Within r2SCAN meta-GGA, an O atom (bonded to 1 In, 2 Ga and 1 Zn; 3.93 Å from the defect) at an O vacancy (charge +2; the missing O was bonded to 1 In, 1 Ga and 2 Zn; nearest metals Zn at 1.9 Å, Ga at 2.1 Å, Zn at 2.5 Å, In at 3.0 Å and Ga at 3.1 Å) in amorphous InGaZnO₄ (remark: not checked against measurements; a learned potential made the glass; without the cell's charged background, about 0.2 eV higher per unit of positive charge; with the core hole its sign may differ) is found to have an initial-state O 1s binding-energy shift (relative to its element's mean in the defect-free film) of 0.41 eV and an initial-state O 1s binding-energy shift (relative to the same atom without the defect) of 0.09 eV.